First-principles data

Fe5Al4Si (space group P4/mmm), neutral Si-on-Al antisite (8-fold site), 40-atom cell / r2SCAN (remark: doubtful) / M_tot per cell 10.02 μ_B
MgPbSnSe3 (space group P3m1), Ga substituting for Sn, 1 in 4 / r2SCAN (remark: doubtful) / M_tot per cell 0.222 μ_B / maximum spin magnetic moment on a single atom 0.057 μ_B
TiLa₂MgO₆ (space group C2/m), point defect Mg(La)[0], 30-atom host supercell / r2SCAN / M_tot per cell 1 μ_B / maximum spin magnetic moment on a single atom 0.447 μ_B
MgC₂ (space group P4₂/mnm), point defect Ta(Mg), 1 out of 16 / PBEsol / M_tot per cell 1 μ_B